formula	symmetry	system	theory	remark	result
hexagonal GaN	-	boron-lithium pair (B_Ga–Li_Ga), charge -1, C1 symmetry, local vibrational mode: the highest of 9	DFT-r2SCAN	may lie within the host's longitudinal optical band	¹¹B→¹⁰B isotope shift of the harmonic frequency for the defect's B atom 19.2 cm-1
hexagonal La2O3	P-3m1	Si on La's site next to Y on La's site, charge +1, C1 but nearly Cs symmetry, local vibrational mode: the 3rd highest of 4, mainly a stretch of O-Si	DFT-r2SCAN	its lab check passed, but had no case like this	harmonic vibrational frequency shift on substituting ³⁰Si for the defect's ²⁸Si -4.0 cm-1
3C-SiC	F-43m, cubic	boron-boron pair (B_Si–B_Si), 3C polytype, charge -1, Cs symmetry, local vibrational mode: the highest of 4, mostly of atoms other than the defect's B and B, in a phonon gap	DFT-r2SCAN	its lab check passed, but had no case like this	harmonic isotope shift for ¹¹B → ¹⁰B at both B atoms of the defect 1.7 cm-1
cubic GaAs	-	magnesium-nitrogen pair (Mg_Ga–N_As), charge -1, C3v symmetry, local vibrational mode: the highest of 3, 2-fold degenerate	DFT-r2SCAN	-	Δω_harm (¹⁴N → ¹⁵N at the defect N) -15.4 cm-1